Computed values

Calculations on HfOCl2 (R3m, No. 160) (P = 0.5 GPa) with rev-vdW-DF2 yield a V/N of 18.3 Å³/atom.

With TPSS, we obtain for Al2TaNbO8 (Pnc2, No. 30) (P = 12 GPa) a calculated band gap Eg of 3.22 eV.

Calculations on Co4PtCu (P-6) with r2SCAN meta-GGA yield an elastic constant C13 of 124.4 GPa, an elastic constant C33 of 378.3 GPa, an elastic constant C44 of 76.54 GPa, a maximum atom-resolved spin moment of 2.021 μB, a mL (most magnetic element) of 0.086 μB and a Poisson's ratio from the Hill-averaged bulk and shear moduli of 0.346.

Calculations on VAg8 (I4/mmm, No. 139) with rSCAN yield a magnetization M of 0.39 μ_B/atom.

With HSE06 hybrid DFT, we obtain for PbGe2F6 (C2/m, No. 12) a calculated Eg^dir of 4.647 eV.

With r2SCAN meta-GGA, we obtain for Au4Cu4Ge (I4/mmm, No. 139) an E_form of 0.06 eV/atom.

With HSE06 hybrid DFT, we obtain for Sr4BiBr5 (C2/m) a calculated Eg^dir of 1.921 eV.

With HSEsol, we obtain for NiCu2Al4 (Cmmm, No. 65) a calculated band gap Eg of 0.00 eV.

With r2SCAN meta-GGA, we obtain for CaAl2P2 (R-3m, No. 166) a density of 2.425 g/cc, a mean distance to the closest neighbouring atom of 2.528 angstrom, an a of 3.841 angstrom, a lattice constant c of 25.09 angstrom and a mean P-site bond distance (CN = 3) of 2.429 angstrom.

Calculations on chalcopyrite CuAlS2 (I-42d, No. 122) ((110) biaxial strain, ε = +2%) with DD-PBE0 yield an absorption edge at α = 10 μm⁻¹ of 3.925 eV, a 589 nm reflectivity of 18.28 %, an index of refraction at 589 nm of 2.494, an absorption index k at 589 nm of 0.000, an index of refraction at 193 nm of 2.400 and an absorption index k at 193 nm of 0.880. In the lab, unstrained CuAlS2 (chalcopyrite, I-42d) shows a refractive index of 2.4.

With HSE06 hybrid DFT, we obtain for Mn2Fe3Pt2Ni (Pmm2, No. 25) (P = 3 GPa) (remark: not the ground state; doubtful: it relaxed to a cell whose proportions differ from the given one's by over 8%) a V/N of 13.9 Å³/atom.

With r2SCAN meta-GGA, we obtain for MgAg2TeSe4 (Imma) (+0.5% biaxial strain in the (010) plane) an a of 7.959 angstrom, a b-axis lattice constant of 7.982 angstrom, a lattice constant c of 11.33 angstrom, a density of 6.309 g/cc, a mean distance to the closest neighbouring atom of 2.786 angstrom and a shortest Se–neighbor distance in the first coordination shell of 2.754 angstrom.